SiH4/CoSi(100) with mixed Co/Si termination by RPBE//rev-vdW-DF2 (remark: the same calculation in rev-vdW-DF2 missed its lab check) -> adsorption energy E_ads (negative = bound) -0.51 eV
SOCl2 adsorbed on α-quartz SiO2(0001) with 9.7 geminal silanols per nm², coverage 0.70 per nm², intact by ωB97M-V//r2SCAN+rVV10 (remark: the same calculation in r2SCAN+rVV10 missed its lab check) -> adsorption energy (negative if bound) -0.41 eV
atomic Cl adsorbed on Si-terminated C49-TiSi2(021) (axes a < c < b) by optB88-vdW//rev-vdW-DF2 (remark: the same calculation in rev-vdW-DF2 missed its lab check) -> adsorption energy E_ads (negative = bound) -3.72 eV, formation energy w.r.t. HCl(g) + H2(g) -1.52 eV
TiI4 on the hydroxylated (-111) facet of monoclinic-phase HfO2 bearing both terminal (2.3 nm⁻²) and bridging (2.3 nm⁻²) OH, intact molecule, surface coverage 0.76 nm^-2 by ωB97M-V//r2SCAN+rVV10 (remark: not checked against measurements; a bond of the surface opens) -> adsorption energy (negative if bound) -2.92 eV
H2O adsorbed on hydroxylated bixbyite In2O3(111), with 3.4 bridging OH per nm², coverage 0.56 per nm², intact by RPA@PBEsol//r2SCAN+rVV10 (remark: not checked against measurements) -> adsorption energy (negative if bound) -0.93 eV
H2 on an initially clean, non-crystalline InGaZnO4 surface, intact molecule, surface coverage 0.86 nm^-2 by HSE06-D3//r2SCAN+rVV10 (remark: not checked against measurements; one small patch, and a learned potential made the glass) -> adsorption energy (negative if bound) -0.22 eV
CH3 adsorbed on the Rh(111) surface with 7.9 preadsorbed CH3 per nm², periodic surface cell of 1.01 square nanometres by RPBE//rev-vdW-DF2 (remark: the same calculation in rev-vdW-DF2 missed its lab check on clean surfaces; the layer rearranges into a higher form than its reference, and a lower one may exist; the search may have missed a lower arrangement of the layer) -> adsorption energy E_ads (negative = bound) -0.41 eV, coverage-induced change in adsorption energy from the clean surface (positive if weaker) 1.00 eV
N2/Ru(10-11) by optB88-vdW//rev-vdW-DF2 (remark: the same calculation in rev-vdW-DF2 missed its lab check) -> adsorption energy E_ads (negative = bound) -0.83 eV, formation energy w.r.t. NH3(g) + H2(g) 0.72 eV
C2H6 adsorbed on Si(111), with one CH3 on each top Si atom, coverage 0.87 per nm², intact by r2SCAN+rVV10 (remark: not checked against measurements) -> adsorption energy (negative if bound) -0.16 eV
SiH4 adsorbate on a fluorinated α-Al2O3(0001) slab, 15.3 bridging F atoms/nm², intact molecule, surface coverage 0.73 nm^-2 by RPA+rSE@PBEsol//r2SCAN+rVV10 (remark: not checked against measurements) -> adsorption energy (negative if bound) -0.14 eV
SiH4/W(110), clean surface, intact molecule, surface coverage 0.88 nm^-2 by r2SCAN+rVV10 (remark: this method missed its lab check; partly dissociated, with a bond stretched by over 18%; at best metastable, as a reacted form is lower in r2SCAN+rVV10) -> adsorption energy (negative if bound) -3.14 eV
NH3 adsorbed on Cu(100), with half a layer of Cl in fourfold hollows (c(2×2)), intact molecule, surface coverage 0.99 nm^-2 by r2SCAN+rVV10 (remark: not checked against measurements) -> adsorption energy (negative if bound) -0.17 eV
trimethyl(pyrrolidino)silane adsorbed on 4H-SiC(0001), with one OH on each top Si atom, intact molecule, surface coverage 1.02 nm^-2 by rev-vdW-DF2//r2SCAN+rVV10 (remark: not checked against measurements; an idealized termination) -> adsorption energy (negative if bound) -0.59 eV
acetic acid adsorbed on Si0.5Ge0.5(100)-(2×1), with one H on each dimer atom, intact molecule, surface coverage 0.82 nm^-2 by RPBE-D3//r2SCAN+rVV10 (remark: not checked against measurements; one random arrangement of the alloy; at best metastable, as a reacted form is lower in r2SCAN+rVV10) -> adsorption energy (negative if bound) -0.28 eV
SiCl4 adsorption on fluorinated rutile-phase TiO2(110) (5.2 F_t and 5.2 F_br per nm²), intact molecule, surface coverage 0.87 nm^-2 by r2SCAN+rVV10 (remark: not checked against measurements; depends on the slab's thickness; the surface is metastable, as it has a lower form) -> adsorption energy (negative if bound) -0.38 eV
O3 on TiN(111) with surface NH groups at full coverage in the next nitrogen lattice positions, intact molecule, surface coverage 1.08 nm^-2 by rev-vdW-DF2 (remark: not checked against measurements; an idealized termination; at best metastable, as a reacted form is lower in r2SCAN+rVV10; a bond of the surface opens) -> adsorption energy (negative if bound) -2.60 eV
CH3C(CH2)OH adsorbed on Si-terminated CoSi2(111) by r2SCAN+rVV10//rev-vdW-DF2 (remark: the same calculation in rev-vdW-DF2 missed its lab check) -> adsorption energy E_ads (negative = bound) -0.98 eV, formation energy relative to CH4(g), H2O(g) and H2(g) 2.74 eV
SiH2(NMe2)2 adsorbed on a free monolayer of MoS2, intact molecule, surface coverage 0.72 nm^-2 by HSE06-D3//r2SCAN+rVV10 (remark: not checked against measurements) -> adsorption energy (negative if bound) -0.67 eV
pyrrole adsorbed on Mo(110), with half a layer of O in threefold hollows (2×1), intact molecule, surface coverage 0.89 nm^-2 by vdW-DF2 (remark: not checked against measurements) -> adsorption energy (negative if bound) -0.70 eV
atomic I adsorbed on Si-terminated tetragonal WSi2(112) by RPBE//rev-vdW-DF2 (remark: the same calculation in rev-vdW-DF2 missed its lab check) -> adsorption energy E_ads (negative = bound) -2.35 eV, formation energy w.r.t. HI(g) + H2(g) -1.32 eV
HfCl4 adsorbed at the bare (110) facet of In0.5Ga0.5As, intact molecule, surface coverage 0.69 nm^-2 by rev-vdW-DF2//r2SCAN+rVV10 (remark: the same calculation in r2SCAN+rVV10 missed its lab check; the alloy is an ordered stand-in) -> adsorption energy (negative if bound) -0.95 eV
adsorbed CH3C(CH2)CH3 on Si-terminated Mo5Si3(110) by rev-vdW-DF2 (remark: this method missed its lab check) -> adsorption energy E_ads (negative = bound) -1.36 eV, formation energy w.r.t. CH4(g) + H2(g) 1.93 eV
SiMe3(NHSiMe3) adsorbed on β-Si3N4(0001) with 6.0 NH2 and 6.0 NH per nm², intact molecule, surface coverage 0.67 nm^-2 by HSE06-D3//r2SCAN+rVV10 (remark: not checked against measurements) -> adsorption energy (negative if bound) -0.75 eV
SiCl2 on clean Ge(100)-p(2×2) with buckled dimers, intact molecule, surface coverage 0.78 nm^-2 by rev-vdW-DF2//r2SCAN+rVV10 (remark: the same calculation in r2SCAN+rVV10 missed its lab check) -> adsorption energy (negative if bound) -1.83 eV
adsorbed CH3NCCH2 on Al-terminated RuAl(100) by rev-vdW-DF2 (remark: this method missed its lab check) -> adsorption energy E_ads (negative = bound) -2.49 eV, formation energy relative to CH4(g), NH3(g) and H2(g) 2.62 eV
HfCp2Cl2 adsorbed on bare Cu2O(111), coverage 0.81 per nm², intact by rev-vdW-DF2//r2SCAN+rVV10 (remark: not checked against measurements; partly dissociated, with a bond stretched by over 18%) -> adsorption energy (negative if bound) -2.36 eV
AlCl3 adsorbed on bare monoclinic ZrO2(001), coverage 0.93 per nm², intact by RPBE-D3//r2SCAN+rVV10 (remark: not checked against measurements; counts from the monomer, though the vapour can be largely dimers; the surface is metastable, as it has a lower form; at best metastable, as a reacted form is lower in r2SCAN+rVV10) -> adsorption energy (negative if bound) -2.58 eV
ZnCl2/Co(0001) by optB88-vdW//rev-vdW-DF2 (remark: the same calculation in rev-vdW-DF2 missed its lab check; some starts fell apart, so it may be short-lived) -> adsorption energy E_ads (negative = bound) -1.60 eV, ΔEf (vs. Zn(s), HCl(g), H2(g)) -2.47 eV
Cl adatom on Ir(111) by rev-vdW-DF2 (remark: this method missed its lab check) -> adsorption energy E_ads (negative = bound) -3.22 eV, formation energy w.r.t. HCl(g) + H2(g) -0.94 eV
iPrOH adsorbed on bare cubic TaN(100), distorted, intact molecule, surface coverage 0.65 nm^-2 by vdW-DF2 (remark: the same calculation in r2SCAN+rVV10 missed its lab check; the thin slab distorts; the surface is metastable, as it has a lower form) -> adsorption energy (negative if bound) -1.11 eV
Si2H6 adsorbed on the O-precovered (12.1 nm⁻²), Si-terminated (112) surface of tetragonal MoSi2, periodic surface cell of 1.24 square nanometres by rev-vdW-DF2 (remark: this method missed its lab check on clean surfaces; the surface itself rearranges; the layer has a lower arrangement that the search missed; may include a further rebuilding of the surface) -> adsorption energy E_ads (negative = bound) -0.62 eV
PF3/Pt(111) by optB88-vdW//rev-vdW-DF2 (remark: the same calculation in rev-vdW-DF2 missed its lab check) -> adsorption energy E_ads (negative = bound) -1.72 eV, formation energy relative to HF(g), PH3(g) and H2(g) -3.26 eV